wurtzite Al₀.₇₅Sc₀.₂₅N doped with 33.3% Ga on the cation sites, fully relaxed, single Al₂₀Ga₁₆Sc₁₂N₄₈ SQS; DFT (r2SCAN); longitudinal sound speed along c at open circuit 8.31 km/s